LiZrPdTl in F-43m
functional: hybrid DFT (HSE06)
theoretical bandgap: 0.73 eV

BaCdOTe in No. 186
functional: hybrid DFT (HSE06)
theoretical bandgap: 2.58 eV

C4H2KN5O6 in No. 14
functional: hybrid DFT (HSE06)
theoretical bandgap: 2.86 eV

Ti2Pd8P in Immm
functional: DFT (r2SCAN)
theoretical bandgap: 0.00 eV

Cu3CrO6 in No. 148
functional: hybrid DFT (HSE06)
theoretical bandgap: 0.79 eV

Rb2EuI4 in Pbam
functional: hybrid DFT (HSE06)
theoretical bandgap: 3.42 eV

Mg2Pd3Al in No. 164
functional: DFT (r2SCAN)
theoretical bandgap: 0.00 eV

LiTl2CuCl4 in Fddd
functional: r2SCAN+rVV10
theoretical bandgap: 1.96 eV

K2AlH4F in No. 123
functional: hybrid DFT (HSE06)
theoretical bandgap: 3.09 eV

ZnFe2F6 in P21/c
functional: hybrid DFT (HSE06)
theoretical bandgap: 3.29 eV

RbMgMoF6 in No. 74
functional: hybrid DFT (HSE06)
theoretical bandgap: 3.79 eV

La8RhAu5 in I-4
functional: DFT (r2SCAN)
theoretical bandgap: 0.00 eV

SrCoN3 in No. 12
functional: hybrid DFT (HSE06)
theoretical bandgap: 1.90 eV

InSb3Te6 in No. 11
functional: r2SCAN+rVV10
theoretical bandgap: 0.16 eV

Ti5Pt4Zn in No. 123
functional: DFT (r2SCAN)
theoretical bandgap: 0.00 eV

PdGeIrO6 in P-31c
functional: hybrid DFT (HSE06)
theoretical bandgap: 0.00 eV

K3Fe2Cl9 in No. 164
functional: r2SCAN+U+rVV10
theoretical bandgap: 2.18 eV

ScI2Cl in C2/m
functional: hybrid DFT (HSE06)
theoretical bandgap: 3.07 eV

NaLiMgGe in No. 216
functional: hybrid DFT (HSE06)
theoretical bandgap: 0.28 eV

CaInGa in No. 12
functional: DFT (r2SCAN)
theoretical bandgap: 0.00 eV

Ag3(AsF6)Br2 in No. 12
functional: hybrid DFT (HSE06)
theoretical bandgap: 2.96 eV

Ti4AgBi in No. 65
functional: DFT (r2SCAN)
theoretical bandgap: 0.00 eV

TiFeIrAl in No. 216
functional: hybrid DFT (HSE06)
theoretical bandgap: 1.62 eV

C6H8O5 in No. 13
functional: hybrid DFT (HSE06)
theoretical bandgap: 3.90 eV

Ag4Se2S in C2/m
functional: hybrid DFT (HSE06)
theoretical bandgap: 0.00 eV

CsZn2PuBr8 in R-3
functional: r2SCAN+rVV10
theoretical bandgap: 1.05 eV

NaAgPdCl6 in P42nm
functional: hybrid DFT (HSE06)
theoretical bandgap: 1.31 eV

LaSbTe in P4/nmm
functional: hybrid DFT (HSE06)
theoretical bandgap: 0.00 eV

AgCuCdSnSe4 in No. 82
functional: hybrid DFT (HSE06)
theoretical bandgap: 0.61 eV

TeF4 in No. 15
functional: hybrid DFT (HSE06)
theoretical bandgap: 5.53 eV

GdPt4In in F-43m
functional: DFT (r2SCAN)
theoretical bandgap: 0.00 eV

Sr3Ni3Ga4 in No. 160
functional: DFT (r2SCAN)
theoretical bandgap: 0.00 eV